First-principles data

* InAuNiSn in C2/m: vdW-DF-cx density of states within about 0.2 eV of the Fermi level 0.494 states/eV per atom
* NbSiSb in P4/nmm, (100) surface, 9.1 Å film: DFT (PBEsol) density of states within about 0.2 eV of the Fermi level 0.557 states/eV per atom
* (11-20) ordered CrW₀.₅Mo₀.₅N₂ surface in P-6m2, 7.0 Å film: DFT (r2SCAN) (remark: doubtful) density of states within about 0.2 eV of the Fermi level 0.355 states/eV per atom, spin polarisation near the Fermi level 33.59 %, largest spin moment on one atom 2.926 μB
* YB6 in Pm-3m, (110) surface, 11.5 Å film: HISS density of states within about 0.2 eV of the Fermi level 0.119 states/eV per atom
* Rh4Cu in I4/m, (110) surface, 12.6 Å film: r²SCAN+SOC density of states within about 0.2 eV of the Fermi level 1.296 states/eV per atom
* Pt5Zn4Ga in P4/mmm, (110) surface, 8.0 Å film: DFT (r2SCAN) (remark: doubtful) density of states within about 0.2 eV of the Fermi level 0.369 states/eV per atom
* (100) FePd₂Cu surface in I4/mmm, 5.8 Å film: DFT (PBEsol) density of states within about 0.2 eV of the Fermi level 0.997 states/eV per atom, spin polarisation near the Fermi level -75.01 %, largest spin moment on one atom 3.318 μB
* (10-10) NiAuIn₂ surface in P-3m1, 14.4 Å film: DFT (PBEsol) density of states within about 0.2 eV of the Fermi level 0.423 states/eV per atom
* PtSeTe in P-3m1, sheet, 3 layers: vdW-DF-C09 density of states within about 0.2 eV of the Fermi level 0.322 states/eV per atom
* Sc₃Ru₂Co in Cmmm: DFT-LDA density of states within about 0.2 eV of the Fermi level 0.788 states/eV per atom
* MgYPd in P-62m: DFT (r2SCAN) density of states within about 0.2 eV of the Fermi level 0.757 states/eV per atom
* Mg₆MnGa₂ in P-62m: MS1 (remark: not the ground state) density of states within about 0.2 eV of the Fermi level 0.539 states/eV per atom, spin polarisation near the Fermi level -28.81 %, largest spin moment on one atom 3.901 μB